Simulation summary

1. InGaZnO4 (amorphous, low density, 5.53 g/cm³), Ga atom (bonded to 4 O; 3.83 Å from the defect) at interstitial H (charge +1; as a hydroxyl; nearest metals In at 2.5 Å, Zn at 2.6 Å, Zn at 2.8 Å, Ga at 2.9 Å and Zn at 3.2 Å): r2SCAN meta-GGA (remark: not checked against measurements; a learned potential made the glass; without the cell's charged background, about 0.2 eV higher per unit of positive charge; with the core hole its sign may differ) initial-state Ga 1s binding-energy shift (relative to its element's mean in the defect-free film) -0.19 eV, initial-state Ga 1s binding-energy shift (relative to the same atom without the defect) 0.17 eV